Simulation summary

PBEsol gives TiSiO4 in #150 a hole conductivity effective mass (directional harmonic mean) of 1.577 m₀.

PET-OMat-S (machine-learned potential) gives LaF3 in Pnma (-1% uniaxial strain along [100]) a lowest q = 0 optical phonon frequency ν_opt (minus sign if imaginary) of 77.90 cm-1.

LDA predicts that ordered Sn0.25Si0.75C in #215 (-1.2% strain applied along the [111] axis) has an atomic volume of 11.2 Å³/atom.

rigid-ion Morse (force field) predicts that SnGeO4 in P21/c (+3% biaxial strain in the (001) plane) has an atomic volume of 11.1 Å³/atom.

PBEsol predicts that a sheet of CdMnCl4 has a highest spin magnetic moment among all atomic sites of 4.325 μ_B.

PBE predicts that Zn4InGaO7 (zinc indium gallium oxide) in #194 (under biaxial strain of +1.2% in the (0001) plane) has an atomic volume of 12.5 Å³/atom.

SCAN gives LaPb3 intermetallic in #221 (remark: doubtful: the k-mesh, or the interpolation on it, may be too coarse) a density of states within about 0.2 eV of the Fermi energy of 0.567 states/eV per atom and a Fermi velocity averaged over the Fermi surface of 5.839 10⁵ m/s.

GLLB-SC predicts that CaGe6N8 in #44 has a hole conductivity effective mass (directional harmonic mean) of 1.790 m₀.

PBEsol predicts that Ag2PbAsI in #156 (under biaxial strain of -0.75% in the (0001) plane) has an energy difference ΔE with respect to the unstrained lattice of 0.633 meV per atom and a mean in-plane normal stress in the tension-positive convention of -0.499 GPa.

PBE gives a two-dimensional (2D) nanosheet of MoSeTe (uniaxial Δa/a_0 = +3%, with a the shortest lattice vector) (remark: doubtful) a CBM depth below vacuum of 3.67 eV.

PBE+D3 predicts that Mg2HgZnO4 (magnesium mercury zinc oxide) in #99 (remark: doubtful) has a density of states within about 0.2 eV of the Fermi energy of 0.041 states/eV per atom.

EAM (force field) gives Fe3Ni5Pt8 intermetallic in #38 an atomic volume of 12.7 Å³/atom.

TPSS predicts that ordered CdSe0.5Te0.5 in #129 (initialized as orthorhombic Pmn2_1) (remark: doubtful: it includes the strain energy of another functional's geometry) has an energy relative to the P4/nmm phase of -0.33 meV per atom.

PBE gives MgNi2P (magnesium nickel phosphide) in #62 a highest spin magnetic moment among all atomic sites of 0.000 μ_B.

WC gives PbSnCl4 (lead tin chloride) in #12 a calculated energy gap of 2.38 eV.

rev-vdW-DF2 gives TiSi5C5Sn in #156 a density of states within about 0.4 eV of the Fermi energy of 0.225 states/eV per atom, a spin polarization around the Fermi energy of 8.79 % and a highest spin magnetic moment among all atomic sites of 0.154 μ_B.